Q: What does r²SCAN molecular dynamics give for one impact of a neutral 25 eV F atom on surface-fluorinated monoclinic HfO2(-111) (F areal density 18.3 nm⁻²) (incident along the normal, on a line that passes 1.14 Å from F 1.0 Å above the top and 1.30 Å from Hf 0.5 Å below the top, slab at 0 K) (remark: one trajectory, not a mean)?
A: The maximum E_recoil over all F atoms of the slab is 4.02 eV.